First-principles data

According to r²SCAN, ordered Si1.5Ge0.5C(100) in I-4m2 (6.6 Å slab) has an E_vac − E_F of 4.46 eV.
At the GGA-PBEsol level, tetragonal SnF2(101) (8.6 Å slab) (remark: doubtful) shows an average nearest-neighbor distance of 2.114 Å and a smallest interatomic separation of 2.082 Å.